TlIr₂As₂(001) surface (space group I4/mmm) by DFT-r2SCAN → surface energy 0.15 J/m²
In₆Pd₄IrLi₅(111) surface (space group F4̄3m) by r2SCAN+rVV10 → surface energy 1.04 J/m²
Gd₃GeO₅N(201) surface (space group Cmc2₁) by DFT-r2SCAN → surface energy 1.39 J/m²
TiHf₃O₂N₄(110) surface (space group Ibca) by DFT-r2SCAN → surface energy 1.60 J/m²
ZnIrHf(130) surface (space group Cmcm) by DFT-r2SCAN → surface energy 1.77 J/m²
Nb9VO25 (space group I-4), (121) surface by DFT-r2SCAN → surface energy 1.02 J/m²
Ga₇Be₃Ir₁₀(001) surface (space group P4mm) by DFT-r2SCAN → surface energy 1.96 J/m²
Tc3Co (space group Pmm2), (212) surface by DFT-r2SCAN → surface energy 2.95 J/m²
HgAg₂GeSeS₃(001) surface (space group Cm) by DFT-r2SCAN → surface energy 0.28 J/m²
BiAgS₂(100) surface (space group Pnma) by r2SCAN+rVV10 → surface energy 0.46 J/m²
antiperovskite InFe₃N(111) surface by DFT-r2SCAN → surface energy 1.26 J/m²
SnIr₂As₄Te(100) surface (space group Pnnm) by DFT-r2SCAN → surface energy 0.99 J/m²
Tl2Cd7Te10 (space group C2), (001) surface by r2SCAN+rVV10 → surface energy 0.29 J/m²
MoO₃(213̄1) surface (space group P6₃cm) by DFT-r2SCAN → surface energy 0.54 J/m²
AgBa₈Li₃Na₄Te₈F₈(104) surface (space group Pmm2) by r2SCAN+rVV10 → surface energy 0.49 J/m²
Ta3Co3Sb4 (space group I-43d), (100) surface, no spin by r2SCAN+rVV10 (remark: may be polar) → surface energy 1.33 J/m²